First-principles data

| compound | space group | system | theory | result |
|---|---|---|---|---|
| As1 Ga2 P1 | Pm | +2.4% biaxial strain in the (010) plane | GFN1-xTB (tight binding) | strain energy per atom 10.15 meV atom⁻¹; average in-plane normal stress (+ tensile, − compressive) 2.865 GPa |
| Br1 I2 Na3 | P-3m1 | +1% biaxial strain in the (0001) plane | GGA-PBE | strain energy per atom 0.330 meV atom⁻¹; average in-plane normal stress (+ tensile, − compressive) 0.283 GPa |
| Ge1 O6 Si2 | C222 | -2% biaxial strain in the (001) plane | r²SCAN | strain energy per atom 4.873 meV atom⁻¹; average in-plane normal stress (+ tensile, − compressive) -2.525 GPa |
| rhenium tetraboride | Immm | +2.25% biaxial strain in the (010) plane | MACE-MPA-0 (machine-learned potential) | strain energy per atom 16.10 meV atom⁻¹; average in-plane normal stress (+ tensile, − compressive) 13.40 GPa |
| Ga2SiTe | P3m1 | +2% biaxial strain in the (0001) plane | PBE+D4 | strain energy per atom 8.225 meV atom⁻¹; average in-plane normal stress (+ tensile, − compressive) 2.582 GPa |
| zinc-blende InAs | F-43m | +2.25% biaxial strain in the (110) plane | PBEsol+D3(BJ)-ATM | strain energy per atom 9.391 meV atom⁻¹; average in-plane normal stress (+ tensile, − compressive) 2.428 GPa |
| Al5 Co2 Cu2 Ni1 | P4mm | +1.5% biaxial strain in the (001) plane | SevenNet-l3i5 (machine-learned potential) | strain energy per atom 1.508 meV atom⁻¹; average in-plane normal stress (+ tensile, − compressive) 1.229 GPa |
| cubic BaTiO3 | Pm-3m | +3.6% shear strain between [001] and [110] | CHGNet 0.3.0 (machine-learned potential) | strain energy per atom 4.978 meV atom⁻¹; shear stress τ 3.400 GPa |
| InGaAl2O6 | Cm | +2.25% shear strain between [001] and [010] | MACE-MPA-0 (machine-learned potential) | strain energy per atom 0.360 meV atom⁻¹; shear stress τ 0.453 GPa |
| Zn2SnSiO6 | R3 | +3% biaxial strain in the (11-20) plane | GGA-PBEsol | strain energy per atom 17.89 meV atom⁻¹; average in-plane normal stress (+ tensile, − compressive) 9.519 GPa |
| In5 N2 P3 | Cm | -2% biaxial strain in the (11-20) plane | PET-OMat-S (machine-learned potential) | strain energy per atom 7.677 meV atom⁻¹; average in-plane normal stress (+ tensile, − compressive) -2.863 GPa |
| Cu10 Hf1 Sr1 | P6/mmm | -0.75% biaxial strain in the (10-10) plane | GGA-PBEsol | strain energy per atom 1.255 meV atom⁻¹ |
| Pt10 Sn3 Zn3 | Amm2 | +1.2% biaxial strain in the (100) plane | SevenNet-0 (machine-learned potential) | strain energy per atom 1.289 meV atom⁻¹; average in-plane normal stress (+ tensile, − compressive) 1.025 GPa |
| Hf2 N5 Ti3 | C2/m | +0.75% uniaxial strain along [001] | PET-OMat-S (machine-learned potential) | strain energy per atom 0.601 meV atom⁻¹; axial stress under uniaxial loading (tensile positive) 2.395 GPa |
| trigonal tellurium | P3$_2$21 | -2.25% biaxial strain in the (0001) plane | rVV10 | strain energy per atom 4.278 meV atom⁻¹; average in-plane normal stress (+ tensile, − compressive) -0.913 GPa |
| Ag2TaNbO6 | R3 | +2.4% biaxial strain in the (11-20) plane, other dimensions held | CHGNet 0.3.0 (machine-learned potential) | strain energy per atom 9.829 meV atom⁻¹; average in-plane normal stress (+ tensile, − compressive) 4.519 GPa |